Nb in Im-3m, +2% biaxial strain in the (001) plane / HSE06 / calculated band gap 0.00 eV [experiment: unstrained Nb (Im-3m): band gap 0 eV (a metal, no gap)]
orthorhombic Y3 Zr1 in Pmm2, orthorhombic / HISS+SOC / calculated band gap 0.00 eV
orthorhombic Ir1 Ta1 in Cmcm, orthorhombic / PBEsol / Poisson's ratio (Hill average) 0.348 / longitudinal speed of sound in a polycrystal 4.611 km/s / transverse speed of sound in a polycrystal 2.225 km/s / elastic Debye temperature 294.7 K
monoclinic Al1 Ga1 Li2 S2 Se2 in C2, monoclinic / MACE-MPA-0 (machine-learned potential) (remark: without LO-TO splitting) / highest zone-center phonon frequency 404 cm⁻¹
rhombohedral Hg1 Mg4 S2 Te3 in R3m, rhombohedral / HSE06 / calculated smallest direct gap 1.167 eV
BaHfS3 in Cmmm / HSE06 / calculated band gap 1.63 eV
orthorhombic Hf7 N4 Ti1 in Imm2, orthorhombic / r²SCAN (remark: doubtful: the cell and its end members may not have kept one structure) / energy of mixing from Ti2N and Hf2N in the P42/mnm structure 17.22 meV/atom
orthorhombic F2 Te1 Th1 in Pmmn, orthorhombic, -1.6% [001] uniaxial strain / PBEsol (remark: without LO-TO splitting) / highest zone-center phonon frequency 385 cm⁻¹